When a Si vacancy near the interface of SiO2 on Si(110) (4.7 Å into the Si from interface 1, at a site bonded to 4 Si) is calculated with HSE06 (remark: one site in one model; this method missed its lab check), the A_iso(29Si) of the atom with the highest spin population, q = +1 is -241.5 MHz.

We ran r2SCAN+rVV10//rev-vdW-DF2 on the decomposition of surface-bound Rh(CH2CHCH2)3 to surface-bound Rh(CH2CHCH2)2(CH2CHCH) and hydrogen adatom on Rh(211) (remark: this method puts whole depositions too far uphill; the slab's lower magnetic state isn't used) and found that its surface reaction energy ΔE, each adsorbate in its own cell is -0.64 eV.

When a N–O defect pair (N_C–O_C) in diamond (carbon) (most stable configuration of each charge state) is calculated with DD-r2SCAN, the acceptor level (0/-1) above Ev is 4.55 eV, the shift per unit pressure of the (0/-1) defect level measured from the valence band edge, ET − EV is 4 meV/GPa and the pressure dependence of the (0/-1) level depth below EC, d(EC − ET)/dP is 1 meV/GPa.

We ran rev-vdW-DF2//PBE0-D3(BJ) on the gas-phase reaction SiBr3CH3 → SiBr2CH3 + Br (remark: not checked against measurements) and found that its ΔH_298K of reaction is 367.2 kJ mol⁻¹.

We ran r2SCAN+rVV10 on initially bare TiN(100), after adsorbing 16.8 F per nm² (0.71 nm² cell) (remark: a rebuilt layer, which a real surface needn't reach; from a provisional projection; the slab may be too thin) and found that its mean Ti–N back-bond ICOHP on the unmodified surface (bonds that stay intact, surface Ti later lifted and bonded to 1 added F) is -3.09 eV and its mean ICOHP of unbroken Ti–N backbonds after surface modification (lifted surface Ti bound to 1 added F) is -2.95 eV.

We ran ωB97M-V//r2SCAN+rVV10 on the reaction [C6H6N]* + HfI4 → I* + [C6H6N]HfI3 at a full inhibitor layer of aniline (bound by aniline + OH* → C6H6N* + H2O; 4.2 per nm²), less one molecule per cell, on a-HfO2 (6.7 OH/nm²) (in-plane cell area 1.19 nm²) (remark: not checked against measurements; in the adsorbed product the ligand only bridges to the surface; one patch of a glass that a learned potential made) and found that its ΔE_rxn (separated reactants → adsorbed products) is -0.48 eV.

When a Zn atom (bonded to 3 O and 1 H; to 4 O without the defect; 1.82 Å from the defect) at an O vacancy holding one H (charge -1; as H on metal; the missing O was bonded to 2 In, 1 Ga and 1 Zn; nearest metals Zn at 1.8 Å, Ga at 1.9 Å, In at 2.0 Å, In at 2.6 Å and In at 3.8 Å) in amorphous InGaZnO4 with a low mass density of 5.24 g cm⁻³ is calculated with r²SCAN (remark: such values missed their lab check; a learned potential made the glass; it may ionize in a larger cell; metals trap two of the electrons, and in HSE06 such forms are almost never as stable as charge +1), the nuclear quadrupole coupling constant C_Q of ⁶⁷Zn is 28.2 MHz and the quadrupolar asymmetry parameter ηQ is 0.09.

We ran RPA@PBEsol//r2SCAN+rVV10 on HCl adsorbed on bare Ta(110) (coverage 0.81 per nm², intact) (remark: not checked against measurements; at best metastable, as a reacted form is lower in r2SCAN+rVV10) and found that its E_ads (negative for stable adsorption) is -0.14 eV.

When Pca21-phase Hf0.5Zr0.5O2 doped with 6.25% La and 3.12% Si (cation-site basis) and containing 1.56% compensating O vacancies (O-site basis) (fully relaxed Zr15Hf14La2SiO63 supercell, one special quasi-random structure) is calculated with r2SCAN+rVV10 (remark: not checked against measurements), the one third of the trace of the optical dielectric tensor is 4.78.

When the gas-phase dissociative ionization e⁻ + Mg(OMe)2 → Mg(OMe) + OCH3⁺ (rearranged) + 2 e⁻ is calculated with B2GP-PLYP-D3(BJ)//ωB97X-D3(BJ) (remark: not checked against measurements), the thermochemical threshold Eth(0 K) is 11.22 eV.

When a regular Hf-O bond near the interface of amorphous HfO2 on monolayer MoS2 (2.1 Å into the amorphous HfO2 from interface 1, total charge 0, reaction: Hf-O + H2 → Hf-H + H-O) is calculated with RPBE (remark: one path at one site in one model; not checked against measurements), the Ea (forward) is 0.52 eV, the back-reaction barrier, Eb,rev is 0.11 eV and the reaction energy (negative = exothermic) is 0.41 eV.

When a tetragonal BaTiO3(001) thin film (space group P4mm) with platinum (001) top and bottom electrodes shorted together (21 cation planes thick, ending in BaO, fcc Pt strained to fit the film, abrupt single-domain model) is calculated with PBEsol on r2SCAN+rVV10 geometries (remark: the same calculation in r2SCAN+rVV10 missed its lab check; includes any change in the interface's bonding), the change in the interfacial barrier EC − EF on ferroelectric switching (P away from minus toward the electrode) is -0.41 eV.